Within PBEsol, V_Cu–H_i in monoclinic CuAl in C2/m (Cu vacancy on Wyckoff 4i, NN Al at 2.38 Å, β = 125°) (remark: not checked against measurements) is found to have a formation energy relative to that of H's most stable site (extreme Cu-rich limit, where a native defect costs no energy) of 0.31 eV, a formation energy relative to that of H's most stable site (extreme Al-rich limit, where a native defect costs no energy) of 0.00 eV and a formation energy relative to that of H's most stable site (chemical potentials midway between their two extremes) of 0.08 eV.